We ran Boltzmann equation in r2SCAN on CaAl₂Sb₂O₇ [No. 155] and found that its ratio of coherence conductivity κ_c to total lattice thermal conductivity κ_L at 300 K (BTE with the r2SCAN functional) is 3.77 %, its r2SCAN Boltzmann-transport lattice thermal conductivity anisotropy (highest/lowest direction) at 300 K is 1.36, its κ_lat along the lowest-conductivity axis (T = 300 K, BTE, r²SCAN) is 4.06 W/(m K), its average frequency-normalised phonon linewidth at 300 K (Boltzmann transport, r2SCAN) is 1.75 % and its direction-averaged lattice contribution to the thermal conductivity at 300 K from Boltzmann transport theory at the r2SCAN level is 5.04 W/(m K).
When CdZnSeS [R3m] is calculated with Boltzmann equation in r2SCAN+rVV10, the ratio of coherence conductivity κ_c to total lattice thermal conductivity κ_L at 300 K (BTE with the r2SCAN functional) is 0.79 %, the r2SCAN Boltzmann-transport lattice thermal conductivity anisotropy (highest/lowest direction) at 300 K is 1.12, the κ_lat along the lowest-conductivity axis (T = 300 K, BTE, r²SCAN) is 8.99 W/(m K), the average frequency-normalised phonon linewidth at 300 K (Boltzmann transport, r2SCAN) is 1.21 % and the direction-averaged lattice contribution to the thermal conductivity at 300 K from Boltzmann transport theory at the r2SCAN level is 9.71 W/(m K).
When orthorhombic MgGeN2 [Pna21] is calculated with Boltzmann equation in r2SCAN, the ratio of coherence conductivity κ_c to total lattice thermal conductivity κ_L at 300 K (BTE with the r2SCAN functional) is 0.40 %, the r2SCAN Boltzmann-transport lattice thermal conductivity anisotropy (highest/lowest direction) at 300 K is 1.08, the κ_lat along the lowest-conductivity axis (T = 300 K, BTE, r²SCAN) is 62.58 W/(m K), the average frequency-normalised phonon linewidth at 300 K (Boltzmann transport, r2SCAN) is 0.41 % and the κ_l,avg at T = 300 K (r²SCAN) is 65.4 W/(m K).
We ran Boltzmann equation in r2SCAN+rVV10 on the neodymium scandium telluride NdScTe₃ [No. 63] and found that its ratio of coherence conductivity κ_c to total lattice thermal conductivity κ_L at 300 K (BTE with the r2SCAN functional) is 5.33 % and its average frequency-normalised phonon linewidth at 300 K (Boltzmann transport, r2SCAN) is 1.69 %.
We ran Boltzmann equation in r2SCAN+rVV10 on Sr2Cu2ThSe5 [C2/m] and found that its ratio of coherence conductivity κ_c to total lattice thermal conductivity κ_L at 300 K (BTE with the r2SCAN functional) is 11.35 %, its r2SCAN Boltzmann-transport lattice thermal conductivity anisotropy (highest/lowest direction) at 300 K is 2.24, its κ_lat along the lowest-conductivity axis (T = 300 K, BTE, r²SCAN) is 0.87 W/(m K), its average frequency-normalised phonon linewidth at 300 K (Boltzmann transport, r2SCAN) is 2.94 % and its direction-averaged lattice contribution to the thermal conductivity at 300 K from Boltzmann transport theory at the r2SCAN level is 1.28 W/(m K).
We ran Boltzmann equation in r2SCAN+rVV10 on HfGeTe₄ [No. 36] (remark: relaxed again to a volume 9% larger than its try's) and found that its ratio of coherence conductivity κ_c to total lattice thermal conductivity κ_L at 300 K (BTE with the r2SCAN functional) is 1.48 %, its r2SCAN Boltzmann-transport lattice thermal conductivity anisotropy (highest/lowest direction) at 300 K is 6.65, its κ_lat along the lowest-conductivity axis (T = 300 K, BTE, r²SCAN) is 0.96 W/(m K), its average frequency-normalised phonon linewidth at 300 K (Boltzmann transport, r2SCAN) is 1.24 % and its direction-averaged lattice contribution to the thermal conductivity at 300 K from Boltzmann transport theory at the r2SCAN level is 3.27 W/(m K).
When the magnesium cadmium tin arsenide MgCdSn₂As₄ [No. 82] is calculated with Boltzmann equation in r2SCAN+rVV10, the ratio of coherence conductivity κ_c to total lattice thermal conductivity κ_L at 300 K (BTE with the r2SCAN functional) is 0.86 %, the r2SCAN Boltzmann-transport lattice thermal conductivity anisotropy (highest/lowest direction) at 300 K is 1.06, the κ_lat along the lowest-conductivity axis (T = 300 K, BTE, r²SCAN) is 7.56 W/(m K), the average frequency-normalised phonon linewidth at 300 K (Boltzmann transport, r2SCAN) is 0.97 % and the average κ_lat (r2SCAN+vdW, 300 K) is 7.85 W/(m K).
In the lab, CdSnP2 (I-42d) shows a thermal conductivity of 14 W/(m K) (chalcopyrite, 300 K). When chalcopyrite CdSnP2 [I-42d] is calculated with Boltzmann equation in r2SCAN, the ratio of coherence conductivity κ_c to total lattice thermal conductivity κ_L at 300 K (BTE with the r2SCAN functional) is 0.60 %, the r2SCAN Boltzmann-transport lattice thermal conductivity anisotropy (highest/lowest direction) at 300 K is 1.04, the κ_lat along the lowest-conductivity axis (T = 300 K, BTE, r²SCAN) is 16.93 W/(m K), the average frequency-normalised phonon linewidth at 300 K (Boltzmann transport, r2SCAN) is 0.48 % and the direction-averaged lattice contribution to the thermal conductivity at 300 K from Boltzmann transport theory at the r2SCAN level is 17.17 W/(m K).
We ran Boltzmann equation in r2SCAN on the magnesium molybdenum nitride Mg₃MoN₄ [No. 31] and found that its ratio of coherence conductivity κ_c to total lattice thermal conductivity κ_L at 300 K (BTE with the r2SCAN functional) is 1.00 %, its r2SCAN Boltzmann-transport lattice thermal conductivity anisotropy (highest/lowest direction) at 300 K is 1.27, its κ_lat along the lowest-conductivity axis (T = 300 K, BTE, r²SCAN) is 34.03 W/(m K), its average frequency-normalised phonon linewidth at 300 K (Boltzmann transport, r2SCAN) is 0.70 %, its direction-averaged lattice contribution to the thermal conductivity at 300 K from Boltzmann transport theory at the r2SCAN level is 39.49 W/(m K) and its direction-averaged κ_L (r2SCAN, 300 K, 20 nm grains) is 8.53 W/(m K).
We ran Boltzmann equation in r2SCAN+rVV10 on ZnIn₂GeN₄ [No. 121] and found that its ratio of coherence conductivity κ_c to total lattice thermal conductivity κ_L at 300 K (BTE with the r2SCAN functional) is 0.39 %, its r2SCAN Boltzmann-transport lattice thermal conductivity anisotropy (highest/lowest direction) at 300 K is 1.04, its κ_lat along the lowest-conductivity axis (T = 300 K, BTE, r²SCAN) is 40.23 W/(m K), its average frequency-normalised phonon linewidth at 300 K (Boltzmann transport, r2SCAN) is 0.71 % and its direction-averaged lattice contribution to the thermal conductivity at 300 K from Boltzmann transport theory at the r2SCAN level is 41.36 W/(m K).
We ran Boltzmann equation in r2SCAN on the cobalt phosphide CoP₂ [No. 14] and found that its ratio of coherence conductivity κ_c to total lattice thermal conductivity κ_L at 300 K (BTE with the r2SCAN functional) is 0.00 %, its r2SCAN Boltzmann-transport lattice thermal conductivity anisotropy (highest/lowest direction) at 300 K is 1.43, its κ_lat along the lowest-conductivity axis (T = 300 K, BTE, r²SCAN) is 45.35 W/(m K), its average frequency-normalised phonon linewidth at 300 K (Boltzmann transport, r2SCAN) is 0.20 % and its κ_l,avg at T = 300 K (r²SCAN) is 57.23 W/(m K).
We ran Boltzmann equation in r2SCAN+rVV10 on BeAu₂SiTe₄ [No. 82] and found that its ratio of coherence conductivity κ_c to total lattice thermal conductivity κ_L at 300 K (BTE with the r2SCAN functional) is 27.00 %, its r2SCAN Boltzmann-transport lattice thermal conductivity anisotropy (highest/lowest direction) at 300 K is 1.31, its κ_lat along the lowest-conductivity axis (T = 300 K, BTE, r²SCAN) is 0.33 W/(m K), its mean phonon Γ/ω (r2SCAN+vdW, 300 K) is 8.0 % and its direction-averaged lattice contribution to the thermal conductivity at 300 K from Boltzmann transport theory at the r2SCAN level is 0.40 W/(m K).
We ran Boltzmann equation in r2SCAN+rVV10 on the magnesium aluminum telluride Mg₂Al₂Te₅ [No. 164] and found that its ratio of coherence conductivity κ_c to total lattice thermal conductivity κ_L at 300 K (BTE with the r2SCAN functional) is 3.10 %, its κ_L,max/κ_L,min (r2SCAN+vdW, 300 K) is 5.81, its κ_lat along the lowest-conductivity axis (T = 300 K, BTE, r²SCAN) is 0.79 W/(m K), its mean phonon Γ/ω (r2SCAN+vdW, 300 K) is 2.7 % and its direction-averaged lattice contribution to the thermal conductivity at 300 K from Boltzmann transport theory at the r2SCAN level is 3.34 W/(m K).
We ran Boltzmann equation in r2SCAN on Ga₂SiS [No. 122] and found that its ratio of coherence conductivity κ_c to total lattice thermal conductivity κ_L at 300 K (BTE with the r2SCAN functional) is 1.45 %, its r2SCAN Boltzmann-transport lattice thermal conductivity anisotropy (highest/lowest direction) at 300 K is 1.04, its κ_lat along the lowest-conductivity axis (T = 300 K, BTE, r²SCAN) is 12.85 W/(m K), its average frequency-normalised phonon linewidth at 300 K (Boltzmann transport, r2SCAN) is 1.46 %, its direction-averaged lattice contribution to the thermal conductivity at 300 K from Boltzmann transport theory at the r2SCAN level is 13.03 W/(m K) and its direction-averaged κ_L (r2SCAN, 300 K, 20 nm grains) is 2.73 W/(m K).
When the cesium yttrium zinc telluride CsYZnTe₃ [No. 63] is calculated with Boltzmann equation in r2SCAN, the ratio of coherence conductivity κ_c to total lattice thermal conductivity κ_L at 300 K (BTE with the r2SCAN functional) is 9.50 %, the r2SCAN Boltzmann-transport lattice thermal conductivity anisotropy (highest/lowest direction) at 300 K is 3.88, the minimum over directions of the r2SCAN lattice thermal conductivity (LTC) at 300 K is 0.397 W/(m K), the average frequency-normalised phonon linewidth at 300 K (Boltzmann transport, r2SCAN) is 2.75 % and the direction-averaged lattice contribution to the thermal conductivity at 300 K from Boltzmann transport theory at the r2SCAN level is 0.96 W/(m K).
We ran Boltzmann equation in r2SCAN+rVV10 on inverse spinel Zn₂SnO₄ [No. 74] and found that its ratio of coherence conductivity κ_c to total lattice thermal conductivity κ_L at 300 K (BTE with the r2SCAN functional) is 3.00 %, its r2SCAN Boltzmann-transport lattice thermal conductivity anisotropy (highest/lowest direction) at 300 K is 1.30, its κ_lat along the lowest-conductivity axis (T = 300 K, BTE, r²SCAN) is 12.54 W/(m K), its average frequency-normalised phonon linewidth at 300 K (Boltzmann transport, r2SCAN) is 2.00 % and its direction-averaged lattice contribution to the thermal conductivity at 300 K from Boltzmann transport theory at the r2SCAN level is 14.09 W/(m K).
When the calcium thorium niobium oxide CaThNb₂O₈ [No. 5] is calculated with Boltzmann equation in r2SCAN, the ratio of coherence conductivity κ_c to total lattice thermal conductivity κ_L at 300 K (BTE with the r2SCAN functional) is 14.71 %, the r2SCAN Boltzmann-transport lattice thermal conductivity anisotropy (highest/lowest direction) at 300 K is 1.51, the κ_lat along the lowest-conductivity axis (T = 300 K, BTE, r²SCAN) is 2.31 W/(m K), the average frequency-normalised phonon linewidth at 300 K (Boltzmann transport, r2SCAN) is 2.96 % and the κ_l,avg at T = 300 K (r²SCAN) is 2.87 W/(m K).
We ran Boltzmann equation in r2SCAN on wurtz-kesterite Li₂ZnSnSe₄ and found that its ratio of coherence conductivity κ_c to total lattice thermal conductivity κ_L at 300 K (BTE with the r2SCAN functional) is 1.93 %, its r2SCAN Boltzmann-transport lattice thermal conductivity anisotropy (highest/lowest direction) at 300 K is 1.25, its κ_lat along the lowest-conductivity axis (T = 300 K, BTE, r²SCAN) is 4.46 W/(m K), its average frequency-normalised phonon broadening at 300 K at the r2SCAN level is 1.4 % and its direction-averaged lattice contribution to the thermal conductivity at 300 K from Boltzmann transport theory at the r2SCAN level is 4.97 W/(m K).
We ran Boltzmann equation in r2SCAN on NiGeF6 [R-3] and found that its ratio of coherence conductivity κ_c to total lattice thermal conductivity κ_L at 300 K (BTE with the r2SCAN functional) is 3.29 % and its average frequency-normalised phonon linewidth at 300 K (Boltzmann transport, r2SCAN) is 2.00 %.
When CuBSeS [No. 9] is calculated with Boltzmann equation in r2SCAN, the ratio of coherence conductivity κ_c to total lattice thermal conductivity κ_L at 300 K (BTE with the r2SCAN functional) is 1.60 %, the maximum-to-minimum directional phonon thermal conductivity ratio at 300 K from the r²SCAN functional is 1.28, the minimum over directions of the r2SCAN lattice thermal conductivity (LTC) at 300 K is 7.03 W/(m K), the average frequency-normalised phonon broadening at 300 K at the r2SCAN level is 1.7 % and the direction-averaged lattice contribution to the thermal conductivity at 300 K from Boltzmann transport theory at the r2SCAN level is 7.97 W/(m K).
We ran Boltzmann equation in r2SCAN on LiY2TlO [P4/mmm] and found that its ratio of coherence conductivity κ_c to total lattice thermal conductivity κ_L at 300 K (BTE with the r2SCAN functional) is 2.06 % and its average frequency-normalised phonon broadening at 300 K at the r2SCAN level is 2.4 %.
We ran Boltzmann equation in r2SCAN+rVV10 on the aluminum tin telluride Al₂SnTe [No. 122] and found that its ratio of coherence conductivity κ_c to total lattice thermal conductivity κ_L at 300 K (BTE with the r2SCAN functional) is 0.85 %, its r2SCAN Boltzmann-transport lattice thermal conductivity anisotropy (highest/lowest direction) at 300 K is 1.15, its κ_lat along the lowest-conductivity axis (T = 300 K, BTE, r²SCAN) is 16.73 W/(m K), its average frequency-normalised phonon linewidth at 300 K (Boltzmann transport, r2SCAN) is 0.70 % and its direction-averaged lattice contribution to the thermal conductivity at 300 K from Boltzmann transport theory at the r2SCAN level is 18.45 W/(m K).
We ran Boltzmann equation in r2SCAN on the indium molybdenum oxide In₆MoO₁₂ [No. 148] and found that its ratio of coherence conductivity κ_c to total lattice thermal conductivity κ_L at 300 K (BTE with the r2SCAN functional) is 34.13 %, its r2SCAN Boltzmann-transport lattice thermal conductivity anisotropy (highest/lowest direction) at 300 K is 1.20, its κ_lat along the lowest-conductivity axis (T = 300 K, BTE, r²SCAN) is 2.07 W/(m K), its average frequency-normalised phonon linewidth at 300 K (Boltzmann transport, r2SCAN) is 5.93 % and its direction-averaged lattice contribution to the thermal conductivity at 300 K from Boltzmann transport theory at the r2SCAN level is 2.21 W/(m K).
When the barium gallium oxide BaGa₄O₇ [No. 15] is calculated with Boltzmann equation in r2SCAN, the ratio of coherence conductivity κ_c to total lattice thermal conductivity κ_L at 300 K (BTE with the r2SCAN functional) is 8.34 %, the r2SCAN Boltzmann-transport lattice thermal conductivity anisotropy (highest/lowest direction) at 300 K is 1.67, the κ_lat along the lowest-conductivity axis (T = 300 K, BTE, r²SCAN) is 3.70 W/(m K), the average frequency-normalised phonon broadening at 300 K at the r2SCAN level is 1.9 % and the direction-averaged lattice contribution to the thermal conductivity at 300 K from Boltzmann transport theory at the r2SCAN level is 4.62 W/(m K).